Simulation summary

compound & case & method & remark & ⁴⁷Ti quadrupolar coupling constant [MHz] \\
\hline
anatase TiO2 & Ni substituting for Ti, charge +1, spin 1/2, about Cs symmetry, nucleus: Ti with 6 O at 1.81 to 2.17 Å, 2.17 Å from the atom with the most spin & DD-PBE0 on HSE06 geometries & not checked against measurements; a lower, rearranged state exists & 31.0 \\